Computed values

Calculations on the As-Zn pair (As_{N}–Zn_{Ga}) in wurtzite gallium mononitride (charge 0, spin 1/2, about Cs symmetry, nucleus: Ga with 3 N at 1.92 to 1.94 Å and 1 As at 2.28 Å, 2.28 Å from the atom with the most spin, mean of 2 alike) with r2SCAN on HSE06 geometries yield a ⁶⁹Ga quadrupolar coupling constant CQ of 10.5 MHz and a Voronoi spin population of the atom of 0.011 electrons.

Calculations on the Be-Ca pair (Be_{Ga}–Ca_{Ga}) in monoclinic gallium sesquioxide (charge -1, spin 1/2, on the Ga site with 4 O at a mean 1.84 Å and the Ga site with 6 O at a mean 2.00 Å, about C1 symmetry, nucleus: Ga with 4 O at 1.84 to 1.87 Å, 2.92 Å from the atom with the most spin) with DD-PBE0 on HSE06 geometries yield a ⁶⁹Ga quadrupolar coupling constant CQ of 21.7 MHz and a Voronoi spin population of the atom of -0.002 electrons.

Calculations on the Ga-Ga pair (Ga_{Al}–Ga_{Al}) in alpha-aluminum(III) oxide (space group R3̄c) (charge -1, spin 1/2, about C1 symmetry, nucleus: Ga with 4 O at 1.98 to 2.27 Å, part of the defect and with the most spin) with hybrid DFT (HSE06) (remark: this charge is never the stable one) yield a ⁶⁹Ga quadrupolar coupling constant CQ of 21.8 MHz, a quadrupole asymmetry parameter of 0.10, a Voronoi spin population of the atom of 0.435 electrons, a s-orbital spin population in the atom's PAW sphere of 0.423 electrons, a site-projected net spin of p character (PAW sphere) of 0.007 electrons and an integrated d spin density inside the atomic PAW sphere of 0.001 electrons.